Simulation summary

Formula, Space group, Functional, V/N [Å³ per atom]
LaNiSi, P213, r2SCAN, 20